HISS gives V_Si plus added H close to the interface between Si2N2O and Si(001) (3.5 Å into the Si from interface 1) (remark: one site in one model; a broken-symmetry spin state; not checked against measurements) a passivation reaction energy (negative if exothermic) exchanging atoms with H2 molecules (Fermi level at mid-gap of Si) of -1.11 eV.
HISS gives C on Si's site with added H near the interface of nitrided SiO2 on the polar faces of 4H-SiC (3.2 Å into the 4H-SiC from interface 1, the Si face, (0001), of 4H-SiC against nitrided SiO2) (remark: one site in one model; the passivant doesn't stay bonded at the defect; not checked against measurements) a passivation reaction energy (negative if exothermic) exchanging atoms with H2 molecules (Fermi level at mid-gap of 4H-SiC) of -0.63 eV.
HISS predicts that S on Si's site with added H near the interface of pseudomorphic Si0.75Ge0.25 on Si(001) (3.3 Å into the Si0.75Ge0.25 from interface 1) (remark: one site in one model; not checked against measurements) has a passivation reaction energy (negative if exothermic) exchanging atoms with H2 molecules (Fermi level at mid-gap of Si0.75Ge0.25) of -0.38 eV.
hybrid DFT (HSE06) predicts that N on O's site with added H near the interface of amorphous Al2O3 on β-Ga2O3(-201) (1.1 Å into the β-Ga2O3 from interface 1) (remark: one site in one model; not checked against measurements) has a passivation reaction energy (negative if exothermic) exchanging atoms with H2 molecules (Fermi level at mid-gap of β-Ga2O3) of -1.97 eV.
DFT (r2SCAN) gives F on N's site with added H near the interface of Al2O3 on GaN(0001) (4.7 Å into the GaN from interface 1, the Ga face, (0001), of GaN against Al2O3) (remark: one site in one model; not checked against measurements) a passivation reaction energy (negative if exothermic) exchanging atoms with H2 molecules (Fermi level at mid-gap of GaN) of 0.56 eV.
r2SCAN+rVV10 predicts that an S vacancy with added H near the interface of h-BN on monolayer MoS2 (1.5 Å into the monolayer MoS2 from interface 1) (remark: one site in one model; the defect moves or rebonds away from this site; includes a wider rearrangement of the stack; not checked against measurements) has a passivation reaction energy (negative if exothermic) exchanging atoms with H2 molecules (Fermi level at mid-gap of monolayer MoS2) of -0.36 eV.
DFT (r2SCAN) predicts that an O vacancy with added 2 H near the interface of SiO2 on relaxed Si0.5Ge0.5(001) (0.0 Å into the amorphous SiO2 from interface 1) (remark: one site in one model; not checked against measurements) has a passivation reaction energy (negative if exothermic) exchanging atoms with H2 molecules (Fermi level at mid-gap of Si0.5Ge0.5) of 0.03 eV.
DFT (r2SCAN) gives oxygen-vacancy–hydrogen complex near the interface of an amorphous Al2O3 film on amorphous InGaZnO4 (1.2 Å into the amorphous Al2O3 from interface 1) (remark: one site in one model; the defect moves or rebonds away from this site; a lower structure may be missing; the passivant doesn't stay bonded at the defect; includes a wider rearrangement of the stack; its depth differs with its charge; not checked against measurements) a passivation reaction energy (negative if exothermic) exchanging atoms with H2 molecules (Fermi level at mid-gap of amorphous InGaZnO4) of -1.30 eV.
hybrid DFT (HSE06) predicts that a Ga dangling bond (backed by three N) with added H near the interface of Si3N4 on the polar faces of Al0.25Ga0.75N (0.6 Å into the Al0.25Ga0.75N from interface 1, the metal face, (0001), of Al0.25Ga0.75N against Si3N4) (remark: one site in one model; a lower structure may be missing; not checked against measurements) has a passivation reaction energy (negative if exothermic) exchanging atoms with H2 molecules (Fermi level at mid-gap of Al0.25Ga0.75N) of -0.19 eV.
HISS gives O-site C with added H close to the a-Al2O3/a-In3GaZn2O8 interface (5.3 Å into the amorphous In3GaZn2O8 from interface 1) (remark: one site in one model; includes a wider rearrangement of the stack; an unsure charge correction; the passivant doesn't stay bonded at the defect; its depth differs with its charge; not checked against measurements) a passivation reaction energy (negative if exothermic) exchanging atoms with H2 molecules (Fermi level at mid-gap of amorphous In3GaZn2O8) of -2.09 eV.
DFT (r2SCAN) gives a near-interface V_O plus H for Al2O3 on In-terminated InP(001) (0.1 Å into the amorphous Al2O3 from interface 1, the upper cation-terminated (001) face of InP against Al2O3) (remark: one site in one model; includes a wider rearrangement of the stack; the passivant doesn't stay bonded at the defect; a nearby site is lower; a lower state of another sort isn't counted; not checked against measurements) a passivation reaction energy (negative if exothermic) exchanging atoms with H2 molecules (Fermi level at mid-gap of InP) of -1.01 eV.
hybrid DFT (HSE06) gives a Si vacancy with added H near the interface of SiO2 on Si0.75Ge0.25(001) strained to Si (3.5 Å into the Si0.75Ge0.25 from interface 1) (remark: one site in one model; a nearby site is lower; a lower state of another sort isn't counted; includes a wider rearrangement of the stack; the defect moves or rebonds away from this site; not checked against measurements) a passivation reaction energy (negative if exothermic) exchanging atoms with H2 molecules (Fermi level at mid-gap of Si0.75Ge0.25) of -1.42 eV.